DFT results

Within DD-PBE0 on HSE06 geometries, a Mg substitutional on Si next to antisite Si on the C sublattice (Mg_Si–Si_C) in 4H-SiC (4H polytype, charge +1, spin 1/2, on the hexagonal site of Si and the quasi-cubic site of C, about Cs symmetry, nucleus: Si with 3 C at 1.87 to 1.90 Å and 1 Si at 2.30 Å, 2.3 Å from the atom with the most spin) (remark: this charge is never the stable one; the isotropic part lacks core polarization) is found to have an isotropic hyperfine constant a(²⁹Si) of 9.29 MHz and a ²⁹Si anisotropic hyperfine parameter b (with A∥ = a + 2b) of 0.41 MHz.